DFT results

Compound & Functional & Intramolecular N–N bond length of the adsorbed species [Å] \\
\hline
N2 adsorbed on Si-terminated IrSi(011) (axes b < a < c) & rev-vdW-DF2 & 1.10 \\